First-principles data

1. half-Heusler PtScSb, (100) surface plane, terminated by half a layer of Pt over ScSb: r2SCAN mean tensile surface stress (τ11 + τ22)/2 0.5 N/m
2. triclinic Al₁₁Mn₄, (001) surface plane, terminated by Mn over 2 Al: r2SCAN mean tensile surface stress (τ11 + τ22)/2 0.8 N/m